Computed values

| Formula | Symmetry | System | Method | Remark | Result |
|---|---|---|---|---|---|
| CBr3F3Ge | C2/m | at 2 GPa | HSE06+D3 | - | volume 21.5 Å³ per atom |
| 1T-S2Ta | - | -1.5% uniaxial deformation along [11-20] | r2SCAN+D3(BJ) | - | mean transverse strain 0.322 % |
| Ni7Mg intermetallic | Fm-3m, No. 225 | (001) plane strained biaxially by -0.5% | DFT (r2SCAN) | - | density of states within about 0.2 eV of the Fermi level 0.966 states/eV per atom; spin polarisation near the Fermi level -66.66 %; largest spin moment on one atom 0.751 μB |
| Mn2Fe2PdNi3 intermetallic | C2/m, No. 12 | - | PET-OMat-S (machine-learned potential) | - | volume 12.4 Å³ per atom |
| CrRh2 | I4/mmm | - | hybrid DFT (HSE06) | - | elastic constant C13 181.5 GPa; elastic constant C33 472.5 GPa; elastic constant C44 164.7 GPa; Poisson's ratio (Hill average) 0.281; longitudinal speed of sound in a polycrystal 6.601 km/s; transverse speed of sound in a polycrystal 3.646 km/s |
| Pt2Sn | P63/mmc | - | hybrid DFT (HSE06) | - | calculated band gap 0.00 eV |
| Au2Co2O6Te | C2/m, No. 12 | (010) plane strained biaxially by +3% | DFT (r2SCAN) | - | volume 14.4 Å³ per atom |
| GeO3Si | Pm-3m, No. 221 | - | mBJ | - | median energy of the optical transitions 7.114 eV |
| S2SeTe3Zn6 | P1, No. 1 | P = 4 GPa | r2SCANh | - | calculated band gap 2.48 eV |
| Au2GeMnSe4 | I-42m, No. 121 | - | DFT (LDA) | - | density of states within about 0.2 eV of the Fermi level 0.236 states/eV per atom; spin polarisation near the Fermi level 24.13 %; largest spin moment on one atom 4.051 μB |
| In2H2FBr3 | P3m1 | - | DFT (LDA) | doubtful: it includes the strain energy of another functional's geometry | formation energy -0.79 eV per atom |
| IrPt4Ag3 intermetallic | P3m1, No. 156 | - | DFT (PBEsol) | - | density of states within about 0.2 eV of the Fermi level 1.219 states/eV per atom; spin polarisation near the Fermi level 0.96 %; largest spin moment on one atom 0.118 μB |
| Ge4P4Ru | P1, No. 1 | -1.5% uniaxial deformation along [100] | MACE-MPA-0+D3(BJ) (machine-learned potential) | - | volume 17.9 Å³ per atom |
| Hg2S6SeTeZn6 | Imm2, No. 44 | (001) plane strained biaxially by +0.8% | DFT (PBEsol) | - | mean electron effective mass 0.09 electron masses |
| CsRb2IrO4 | I-4m2 | - | SCAN+rVV10 | doubtful: it includes the strain energy of another functional's geometry | formation energy -1.40 eV per atom |
| palladium lead chloride (PdPbCl6) | R-3m, No. 166 | - | DFT (LDA) | doubtful: it relaxed to a cell whose proportions differ from the given one's by over 8% | volume 22.1 Å³ per atom |
| STe7V2W2 | P3m1, No. 156 | (0001) plane strained biaxially by +2% | DFT (LDA) | - | net magnetic moment 0.14 μB per atom |
| magnesium cadmium indium selenide (MgCdIn4Se8) | R3m, No. 160 | - | DFT (PBEsol) | - | volume 26.0 Å³ per atom |
| Ni2PdSn4 | R-3m | - | DFT (r2SCAN) | - | formation energy -0.27 eV per atom |
| C5FeO5 | C2/c, No. 15 | (001) plane strained biaxially by +1% | HISS | doubtful | hole mass (harmonic mean over directions) 7.021 m_e |
| SrAgGe3 | I4mm | - | hybrid DFT (HSE06) | - | bulk modulus 62 GPa |
| Pb4Se2SnTe3 | Imm2, No. 44 | - | LAK | doubtful | hole mass (harmonic mean over directions) 0.394 m_e |
| sodium indium bromide (NaIn2Br3) | C2/m, No. 12 | C2-ordered, unlike-pair fraction 50% | SevenNet-l3i5 (machine-learned potential) | - | volume 34.9 Å³ per atom |
| Y6Rh2Al5InGe4 | Amm2 | - | r2SCAN+D3(BJ) | - | formation energy -0.97 eV per atom |